Crystal  Symmetry  Functional  Magnetic moment [μB/atom]
Al3 Fe2  I4/mmm  r2SCAN  0.00